DFT results

Q: What does PBEsol give for a substitutional Al impurity at the Pt site (Al(Pt)) (site 3 of 4) in Pt9InSn2 (P4/mmm) (1 out of 36)?
A: The density of states within about 0.4 eV of the Fermi level is 0.348 states/eV per atom.

Task: estimate the r2SCAN+rVV10 result for a substitutional Ir impurity at the Pd site (Ir(Pd)) in MgPdNiO4 (Imma) (1 out of 4).
Answer: density of states within about 0.4 eV of the Fermi level 0.206 states/eV per atom, spin polarisation near the Fermi level 47.48 %, net spin moment of the cell 6.88 μB and largest spin moment on one atom 1.606 μB

Task: estimate the HSE12 result for theta-TaN.
Answer: density of states within about 0.4 eV of the Fermi level 0.021 states/eV per atom

Task: estimate the r2SCAN+D3(BJ) result for a neutral vacant Te site (Va(Te)) (site 1 of 3) in Sb3AsTe3 (C2/m) (cell size N_atoms = 42).
Answer: density of states within about 0.4 eV of the Fermi level 0.212 states/eV per atom

Task: estimate the HSE06 result for Pb substituting for Si (site 1 of 3) in Ba2MgZn3Si4 (P-4m2) (12.5% Pb) (remark: doubtful).
Answer: density of states within about 0.4 eV of the Fermi level 0.226 states/eV per atom

Task: estimate the BEEF-vdW result for a neutral vacant Cu site (Va(Cu)) (site 4 of 5) in SrZrCu10 (Pmmm) (cell size N_atoms = 24).
Answer: density of states within about 0.4 eV of the Fermi level 0.559 states/eV per atom

Q: What does vdW-DF-cx give for a substitutional Pd impurity at the Ru site (Pd(Ru)) (site 1 of 5) in Ru4Ir (P-6m2) (x_Pd = 12.5%)?
A: The density of states within about 0.4 eV of the Fermi level is 0.917 states/eV per atom.

Task: estimate the HSE12 result for a substitutional Al impurity at the Ge site (Al(Ge)) in C11b MoGe2 (1 out of 18).
Answer: density of states within about 0.4 eV of the Fermi level 0.186 states/eV per atom

Q: What does optB88-vdW give for Sc substituting for Hf in YHfGe (P4/nmm) (1 in 8)?
A: The density of states within about 0.4 eV of the Fermi level is 0.804 states/eV per atom.

Task: estimate the PBEsol result for neutral antisite Al on the Au sublattice (Al(Au)) (4-fold site) in Au4AlP10 (R3m) (cell size N_atoms = 30).
Answer: density of states within about 0.4 eV of the Fermi level 0.154 states/eV per atom

Q: What does LDA give for neutral antisite Cu on the Sb sublattice (Cu(Sb)) in CuSbF6 (Fm-3m) (cell size N_atoms = 32)?
A: The density of states within about 0.4 eV of the Fermi level is 0.455 states/eV per atom, the spin polarisation near the Fermi level is -14.75 %, the net spin moment of the cell is 0.582 μB and the largest spin moment on one atom is 0.302 μB.

Task: estimate the r2SCAN+D3(BJ) result for P substituting for Se (site 7 of 7) in HfZr4Se7Te3 (P3m1) (1 in 21).
Answer: density of states within about 0.4 eV of the Fermi level 0.197 states/eV per atom

Q: What does r2SCAN+D3(BJ) give for Nb4ZnSi (P4/mcc)?
A: The density of states within about 0.4 eV of the Fermi level is 0.658 states/eV per atom.

Task: estimate the HSE06 result for GeSi3C (R-3m).
Answer: density of states within about 0.4 eV of the Fermi level 0.030 states/eV per atom

Q: What does r²SCAN give for Ni5SbGe2S8 (I-4m2) (two solute atoms far from each other)?
A: The density of states within about 0.4 eV of the Fermi level is 0.677 states/eV per atom.

Q: What does LDA give for neutral interstitial La (La(i)) in La3Te2S (P-3m1) (cell size N_atoms = 24)?
A: The density of states within about 0.4 eV of the Fermi level is 0.661 states/eV per atom.

Task: estimate the AM05 result for a substitutional Ga impurity at the Mn site (Ga(Mn)) in MnN (I4/mmm) (1 out of 16).
Answer: density of states within about 0.4 eV of the Fermi level 0.531 states/eV per atom, spin polarisation near the Fermi level -3.98 %, net spin moment of the cell 3.357 μB and largest spin moment on one atom 2.939 μB

Q: What does PBEsol give for a neutral Ru vacancy in RuPt (P4/nmm) (36-atom cell)?
A: The density of states within about 0.4 eV of the Fermi level is 1.012 states/eV per atom.

Q: What does r2SCAN+rVV10 give for CaPd4Ga6 (P-6m2)?
A: The density of states within about 0.4 eV of the Fermi level is 0.334 states/eV per atom.

Q: What does PBEsol give for a neutral vacant La site (Va(La)) (15-fold site) in La3Pt3Ge (P-1) (cell size N_atoms = 28)?
A: The density of states within about 0.4 eV of the Fermi level is 0.746 states/eV per atom.

Task: estimate the PBEsol result for a neutral Rh-on-Y antisite in YSc2Rh3 (P4/mmm) (24-atom cell).
Answer: density of states within about 0.4 eV of the Fermi level 0.576 states/eV per atom

Q: What does r2SCAN+rVV10 give for Y2CoNiB2N2 (P-4m2)?
A: The density of states within about 0.4 eV of the Fermi level is 0.308 states/eV per atom.

Task: estimate the r²SCAN result for a substitutional As impurity at the Se site (As(Se)) (site 2 of 3) in MgSn4Se5 (C2/m) (1 out of 15).
Answer: density of states within about 0.4 eV of the Fermi level 0.205 states/eV per atom

Q: What does LDA give for a neutral H interstitial (H(i)) in CsRbHgF6 (P3m1) (cell size N_atoms = 27) (remark: doubtful: the cells may differ in a second way, such as a distortion that only some of them made, so their differences needn't come from the stated change)?
A: The density of states within about 0.4 eV of the Fermi level is 0.588 states/eV per atom.